Calculated properties

| Formula | Case | Functional | Remark | Result |
|---|---|---|---|---|
| bare amorphous InGaZnO4 | O atom (bonded to Ru) of intact adsorbed RuO4, coverage 0.86 per nm² | r2SCAN ΔSCF on r2SCAN+rVV10 geometries | its lab check passed, but had no case like this; one small patch, and a learned potential made the glass; less sure, as electrons probably drifted into a level that the hole pulls down | core-level O 1s binding energy (from the vacuum level of the adsorbate-free surface, calibrated to one measured line) 537.17 eV; core-level O 1s binding-energy shift (relative to the substrate's own line) 1.14 eV; final-state (screening) part of the O 1s shift (relative to the substrate's own line) -1.49 eV |
| bare Pnma-NiSi(010) (shortest cell edge along b) | O atom (bonded to C, and to Si of the surface; O-C 1.36 Å, O-surface Si 1.71 Å) of intact adsorbed Mo(CO)6, coverage 0.89 per nm² | r2SCAN ΔSCF on r2SCAN+rVV10 geometries | its lab check passed, but had no case like this; the thin slab distorts; the surface is metastable, as it has a lower form; at best metastable, as a reacted form is lower; a bond of the surface opens | core-level O 1s binding energy (from the Fermi level, calibrated to one measured line) 531.41 eV |